Computed values

According to optB88-vdW//rev-vdW-DF2, the reaction CHCHC* → CHC* + CH* on Co/Si-terminated CoSi(100) precovered with 16.2 Si per nm² (1.17 nm² cell) (remark: the same calculation in rev-vdW-DF2 missed its lab check on clean surfaces' barriers; the surface itself rearranges; the layer rearranges into a lower form than its reference; the layer is metastable; only an estimate, as no saddle converged) has a barrier height from the adsorbed reactant to the transition state of 1.34 eV, an E_a,rev (from separately adsorbed products) of 2.00 eV and a TS energy shift, covered minus clean surface, gas-referenced of -1.42 eV. At the optB88-vdW//rev-vdW-DF2 level, SiF₂N(CH₃)₂* → N(CH₃)₂* + SiF₂* on Si-terminated PtSi(011) (lattice parameters b < a < c) (remark: the same calculation in rev-vdW-DF2 missed its lab check) shows a barrier height from the adsorbed reactant to the transition state of 0.66 eV. At the RPBE//rev-vdW-DF2 level, the dissociation of adsorbed CHCHO into adsorbed CHCO and H on Rh(211) shows a barrier height from the adsorbed reactant to the transition state of 1.16 eV. At the r2SCAN+rVV10//rev-vdW-DF2 level, the fragmentation of adsorbed Mo(PF₃)₃ into Mo(PF₃)₂ and PF₃ adspecies on Si-terminated t-MoSi₂(112) (remark: the same calculation in rev-vdW-DF2 missed its lab check) shows a barrier height from the adsorbed reactant to the transition state of 1.10 eV. According to optB88-vdW//rev-vdW-DF2, loss of one F atom from adsorbed AlClF to the surface, forming AlCl* and F*, on Al-terminated RuAl(100) (remark: the same calculation in rev-vdW-DF2 missed its lab check) has a barrier height from the adsorbed reactant to the transition state of 0.59 eV. According to RPBE//rev-vdW-DF2, the elementary step CH₂C(C)CCHCHC(C)CCHO* + * → CCHCHC(C)CCHO* + CH₂CC* on Ru(0001) has a barrier height from the adsorbed reactant to the transition state of 0.58 eV. At the RPBE//rev-vdW-DF2 level, the dissociation of adsorbed CH₃NH into adsorbed CH₃N and H on Cu(111) shows a barrier height from the adsorbed reactant to the transition state of 1.39 eV. According to RPBE//rev-vdW-DF2, CH₃C(CH₃)NCCHN* → CH₃C(CH₂)NCCHN* + H* on Al/Co-terminated CoAl(110) has a barrier height from the adsorbed reactant to the transition state of 1.17 eV. At the rev-vdW-DF2 level, loss of one O atom from adsorbed CO₂ to the surface, forming CO* and O*, on Si-terminated CoSi₂(111) (remark: this method missed its lab check; the barrier may be too low, as DFT didn't follow the whole path) shows a barrier height from the adsorbed reactant to the transition state of 0.81 eV and a transition-state energy relative to the gas-phase reactant of 0.14 eV. According to optB88-vdW//rev-vdW-DF2, the reaction CHCHCHCHC* → CHCHCCHC* + H* on Co(0001) (remark: the same calculation in rev-vdW-DF2 missed its lab check) has a barrier height from the adsorbed reactant to the transition state of 0.66 eV. At the rev-vdW-DF2 level, the reaction Ti(CH3C(CH2)CH3)Br3* → TiBr3* + CH3C(CH2)CH3* on Al-terminated Al3Ti(110) (remark: this method missed its lab check) shows a barrier height from the adsorbed reactant to the transition state of 0.48 eV. According to RPBE//rev-vdW-DF2, the reaction TaBr4* → TaBr3* + Br* on Si-terminated TaSi2(10-12) has a barrier height from the adsorbed reactant to the transition state of 0.00 eV. According to rev-vdW-DF2, the reaction Mo(N(CH3)2)4* → Mo(N(CH3)2)3* + N(CH3)2* on Mo(110) precovered with 9.1 NH per nm² (supercell area of 1.75 nm²) (remark: this method missed its lab check on clean surfaces' barriers; the layer rearranges into a higher form than its reference, and a lower one may exist; the barrier may be too high, as the path starts above the reactants' lowest state) has a barrier height from the adsorbed reactant to the transition state of 0.65 eV. According to rev-vdW-DF2, the splitting of surface-bound MoNCl into surface-bound MoCl and one nitrogen adatom on the (001) face of beta-Mo₂N terminated by molybdenum and nitrogen (remark: this method missed its lab check; the surface itself rearranges) has a barrier height from the adsorbed reactant to the transition state of 0.93 eV. According to r2SCAN+rVV10//rev-vdW-DF2, C₂H₅* → CH₃* + CH₂* on Al/Ni-terminated NiAl(110) (remark: the same calculation in rev-vdW-DF2 missed its lab check) has a barrier height from the adsorbed reactant to the transition state of 1.27 eV. At the r2SCAN+rVV10//rev-vdW-DF2 level, the reaction Ti(NH)Cl4* → Ti(NH)Cl3* + Cl* on N/Ti-terminated TiN(100) (remark: the same calculation in rev-vdW-DF2 missed its lab check) shows a barrier height from the adsorbed reactant to the transition state of 0.56 eV.